Simulation summary

At the PET-MAD, in a cluster expansion on structures that the potential relaxed and DFT didn't level, Pd6SiAs2 [P-62m] (pair: As Si) (remark: or higher) shows a temperature at which the structure becomes fully disordered in a cluster expansion trained on machine-learning potential energies of 4000 K.